DFT results

formula & space group & case & functional & result \\
\hline
EuZrC4 & C2/m & - & GGA-PBEsol & net magnetic moment 1.09 μB per atom \\
Co$_{5}$Cu & P-3m1 & under biaxial strain of +1.6% in the (0001) plane, other dimensions fixed & MEAM (force field) & energy relative to the unstrained cell 7.776 meV/atom; mean in-plane stress, positive in tension 6.646 GPa \\